Calculations on the reactant complex of the gas-phase protolysis RuF5 + CH3CH2OH → Ru(CH3CH2O)F4 + HF (quartet) with ωB97X-D3(BJ) yield a Ru–F distance (bond broken in the reaction) of 1.84 angstrom, a Mayer bond order (MBO) of the Ru–F bond cleaved during the reaction of 0.86, a H–O distance (bond broken in the reaction) of 0.97 angstrom, a Mayer bond order (MBO) of the H–O bond cleaved during the reaction of 0.93, a Ru-O bond distance (bond that forms during the reaction) of 2.08 angstrom and a Mayer bond order of the Ru–O bond formed in the reaction of 0.45.
With ωB97X-D3(BJ), we obtain for the transition state of the gas-phase ligand exchange RuH2(O)F2 + SiH4 → RuH3(O)F + SiH3F (singlet path) a d(Ru–F) of the breaking bond of 1.99 angstrom, a MBO of the breaking Ru–F bond of 0.48, a d(Si–H) of the breaking bond of 1.61 angstrom, a MBO of the breaking Si–H bond of 0.48, a length of the developing ruthenium–hydrogen bond of 1.78 angstrom and a Mayer bond order of the forming Ru-H bond of 0.42.
Calculations on the transition state for gas-phase ligand exchange between RuHF4 and SiH4 to give RuH2F3 and SiH3F (quartet path) with ωB97X-D3(BJ) yield a d(Ru–F) of the breaking bond of 2.05 angstrom, a MBO of the breaking Ru–F bond of 0.40, a d(Si–H) of the breaking bond of 1.70 angstrom, a MBO of the breaking Si–H bond of 0.44, a length of the developing ruthenium–hydrogen bond of 1.82 angstrom and a Mayer bond order of the forming Ru-H bond of 0.49.